Simulation summary

When Ga5Te6 [C2/m] is calculated with DFT-LDA, the average DOS within approximately ±0.4 eV of the Fermi level is 0.322 states/eV per atom.
We ran HSE06 hybrid DFT on WCr2PtN [P4/mmm] and found that its average DOS within approximately ±0.4 eV of the Fermi level is 0.498 states/eV per atom and its largest on-site spin moment is 2.522 μ_B.
When Ba3SrNi2Bi2O12 [P-4m2] is calculated with r2SCAN+rVV10, the average DOS within approximately ±0.4 eV of the Fermi level is 0.175 states/eV per atom.
When Zr4Ti4CuAg3 [Cm] (-1.5% isotropic strain within the (010) plane) is calculated with DFT (PBEsol), the average DOS within approximately ±0.4 eV of the Fermi level is 0.842 states/eV per atom, the strain-induced change in total energy is 4.089 meV per atom and the average in-plane stress (σxx + σyy)/2 (tensile > 0) is -2.411 GPa.
When Ti2Pt3S3Se7 [P3m1] (at p = 3 GPa) is calculated with rev-vdW-DF2, the average DOS within approximately ±0.4 eV of the Fermi level is 0.341 states/eV per atom.
We ran r2SCAN+D3(BJ) on NbPt3S3Se5 [P3m1] (+2.25% uniaxial strain along [0001], other dimensions held) and found that its average DOS within approximately ±0.4 eV of the Fermi level is 0.293 states/eV per atom, its strain-induced change in total energy is 0.862 meV per atom and its longitudinal stress in uniaxial tension (+) or compression (−) is 0.610 GPa.
We ran WC on Ta6MoW4Co [Imm2] and found that its average DOS within approximately ±0.4 eV of the Fermi level is 0.659 states/eV per atom.
We ran r2SCAN meta-GGA on CoAuCu4Sn6 [P-3m1] (at p = 5 GPa) and found that its average DOS within approximately ±0.4 eV of the Fermi level is 0.383 states/eV per atom.
When Mo7Co6 [R-3m] ([1-100] axis strained uniaxially by +3%) is calculated with r2SCAN meta-GGA, the average DOS within approximately ±0.4 eV of the Fermi level is 0.976 states/eV per atom, the strain-induced change in total energy is 10.31 meV per atom and the longitudinal stress in uniaxial tension (+) or compression (−) is 8.741 GPa.
We ran DFT (PBEsol) on GaSb [Pa-3] (+1.6% isotropic strain within the (111) plane) and found that its average DOS within approximately ±0.4 eV of the Fermi level is 0.212 states/eV per atom, its strain-induced change in total energy is 3.855 meV per atom and its average in-plane stress (σxx + σyy)/2 (tensile > 0) is 1.508 GPa.
When MnGa6 [Cmcm] is calculated with DFT-LDA, the average DOS within approximately ±0.4 eV of the Fermi level is 0.335 states/eV per atom.
When CaCo2Ge2 [I4/mmm] (lattice parameters set to GdCo2Ge2 values) is calculated with DFT (PBEsol), the average DOS within approximately ±0.4 eV of the Fermi level is 0.551 states/eV per atom.
When IrIn2BiO8 [Cmmm] (+1.6% isotropic strain within the (001) plane) is calculated with PBEsol+SOC, the average DOS within approximately ±0.4 eV of the Fermi level is 0.282 states/eV per atom, the largest on-site spin moment is 0.590 μ_B and the largest absolute orbital contribution to an atom's magnetic moment is 0.012 μ_B.
When VTa5C6 [C2/m] is calculated with BEEF-vdW, the average DOS within approximately ±0.4 eV of the Fermi level is 0.391 states/eV per atom.
We ran DFT-LDA on Hf3Cu2AgS8 [R-3m] and found that its average DOS within approximately ±0.4 eV of the Fermi level is 0.308 states/eV per atom.
When Nb3W6Ta2Mo [Immm] (at p = 1.5 GPa) is calculated with HSE06 hybrid DFT, the average DOS within approximately ±0.4 eV of the Fermi level is 0.503 states/eV per atom.
When Mg5CoS6 [C2/m] is calculated with DFT (PBEsol), the average DOS within approximately ±0.4 eV of the Fermi level is 0.451 states/eV per atom, the spin polarization ratio near the Fermi energy is -46.37 % and the largest on-site spin moment is 2.213 μ_B.
We ran rMS-RPBEl on Pt2Al [Pmma] (-3% isotropic strain within the (100) plane) and found that its average DOS within approximately ±0.4 eV of the Fermi level is 0.246 states/eV per atom.
When LaMoO4 [C2/c] is calculated with vdW-DF2, the average DOS within approximately ±0.4 eV of the Fermi level is 0.301 states/eV per atom, the spin polarization ratio near the Fermi energy is 81.21 % and the largest on-site spin moment is 0.747 μ_B.
We ran DFT (PBEsol) on PuAl3 [Pm-3m] (+1.5% isotropic strain within the (001) plane) and found that its average DOS within approximately ±0.4 eV of the Fermi level is 1.103 states/eV per atom, its strain-induced change in total energy is 4.729 meV per atom and its average in-plane stress (σxx + σyy)/2 (tensile > 0) is 2.554 GPa.
We ran r2SCAN-L on Sc9In2GaN3 [P-3m1] (lattice parameters set to Ti9In2GaN3 values) and found that its average DOS within approximately ±0.4 eV of the Fermi level is 0.380 states/eV per atom.
When TiCr2AlC2 [P63/mmc] (under uniaxial strain of +2% in the [0001] direction, other dimensions fixed) is calculated with DFT (PBEsol), the average DOS within approximately ±0.4 eV of the Fermi level is 0.664 states/eV per atom, the spin polarization ratio near the Fermi energy is 16.52 %, the largest on-site spin moment is 0.697 μ_B, the strain-induced change in total energy is 4.795 meV per atom and the longitudinal stress in uniaxial tension (+) or compression (−) is 7.149 GPa.
We ran r2SCAN meta-GGA on Ta2RuPt [Cmmm] (lattice parameters set to V2RuPt values) and found that its average DOS within approximately ±0.4 eV of the Fermi level is 0.478 states/eV per atom.
We ran DFT (PBEsol) on ScMn2Ga5 [I4/mmm] (opposite spins on successive (101) layers) and found that its average DOS within approximately ±0.4 eV of the Fermi level is 0.738 states/eV per atom, its largest on-site spin moment is 2.322 μ_B and its energy referenced to the solution from a ferromagnetic initial guess is 223.9 meV per Mn atom.
We ran DFT (PBEsol) on Ni8SbP2 [C2/m] and found that its average DOS within approximately ±0.4 eV of the Fermi level is 0.547 states/eV per atom.
When Tl2YBiS4 [Cmmm] (P2/m atomic arrangement with 62% mixed pairs) is calculated with DFT (PBEsol), the average DOS within approximately ±0.4 eV of the Fermi level is 0.404 states/eV per atom and the relative energy vs. the P2/m ordering with 46% heteroatomic pairs is 267.9 meV per atom.
We ran r2SCAN meta-GGA on Zr4HfCrN6 [C2/m] and found that its average DOS within approximately ±0.4 eV of the Fermi level is 0.281 states/eV per atom, its spin polarization ratio near the Fermi energy is -18.47 % and its largest on-site spin moment is 1.776 μ_B.
When VMnSe5 [P21/m] (lattice parameters set to NbMnSe5 values) is calculated with r2SCAN+rVV10, the average DOS within approximately ±0.4 eV of the Fermi level is 0.329 states/eV per atom, the spin polarization ratio near the Fermi energy is 81.59 % and the largest on-site spin moment is 3.454 μ_B.
When PdSn3P4 [Fmm2] is calculated with DFT (PBEsol), the average DOS within approximately ±0.4 eV of the Fermi level is 0.143 states/eV per atom.
We ran DFT (PBEsol) on La2Y3PdPt [P-1] (+0.75% isotropic strain within the (001) plane) and found that its average DOS within approximately ±0.4 eV of the Fermi level is 1.162 states/eV per atom, its strain-induced change in total energy is 0.831 meV per atom and its average in-plane stress (σxx + σyy)/2 (tensile > 0) is 0.630 GPa.
We ran r2SCAN meta-GGA on Ti8NiZn3 [P4/mmm] and found that its average DOS within approximately ±0.4 eV of the Fermi level is 0.795 states/eV per atom.
When Ta6W5Nb [Immm] (-1.5% isotropic strain within the (001) plane) is calculated with r2SCAN+SOC, the average DOS within approximately ±0.4 eV of the Fermi level is 0.841 states/eV per atom.